With transition-state theory on rev-vdW-DF2//r2SCAN+rVV10, we obtain for the reaction Cu-[C4H11Si]* + HfCl4 → Cu-HfCl3* + [C4H11Si]Cl at a full inhibitor layer of butylsilane (bound by SiH3(nBu) → SiC4H11* + ½ H2; 6.1 per nm²) on bare Cu(111) (1.48 nm² cell, gas at 10 Pa) (remark: not checked against measurements; a surface atom is drawn up, over an unknown barrier; from a constrained structure, not a true saddle; the final products' energy is unknown; with estimated vibrations) a log10 of the net rate per site in s⁻¹, ignoring competing reactions (150 °C) of -77.3, a log10 of the net rate per site in s⁻¹, ignoring competing reactions (250 °C) of -62.5 and a log10 of the net rate per site in s⁻¹, ignoring competing reactions (350 °C) of -52.4.
Calculations on tetrakis(dimethylamido)hafnium adsorbed on a full inhibitor layer of aniline (bound by aniline → C6H6N* + H*; 3.6 per nm²) on bare CoSi2(111), ending in a Si-Co-Si trilayer (1.10 nm² cell, gas at 10 Pa) with transition-state theory on r2SCAN+rVV10 (remark: not checked against measurements; with estimated vibrations) yield a log10 of the equilibrium fractional coverage by the intact molecule, ignoring reactions (250 °C) of -8.8.
Calculations on the reaction Ru(dmbd)(CO)3 → Ru(dmbd)(CO)2* + CO (Ru(dmbd)(CO)3 = tricarbonyl(2,3-dimethylbutadiene)ruthenium) on Cl/NH-terminated β-Si$_3$N$_4$(0001) (6.0 Cl nm⁻², 6.0 NH nm⁻²) (A = 1.50 nm² per cell) with HSE06-D3(BJ)//r2SCAN+rVV10 (remark: r2SCAN+rVV10 missed its lab check on barriers) yield an activation barrier (from the adsorbed state) of 1.66 eV and a transition-state energy (relative to the separated reactants) of 1.13 eV.
Calculations on the reaction [C7H5O2]* + HfCl4 → Cl* + [C7H5O2]HfCl3 at a full inhibitor layer of benzoic acid (bound by PhCOOH + OH* → C7H5O2* + H2O; 3.4 per nm²) on a-SiO$_2$ with a surface OH coverage of 4.1 per nm² (cell footprint 1.45 nm², gas pressure set to 10 Pa) with transition-state theory on ωB97M-V//r2SCAN+rVV10 (remark: not checked against measurements; an unconfirmed saddle; one patch of a glass that a learned potential made; the slab has a lower form; with estimated vibrations) yield a log10 of the net rate per site in s⁻¹, ignoring competing reactions (150 °C) of -3.6, a log10 of the net rate per site in s⁻¹, ignoring competing reactions (250 °C) of -2.9 and a log10 of the net rate per site in s⁻¹, ignoring competing reactions (350 °C) of -2.6.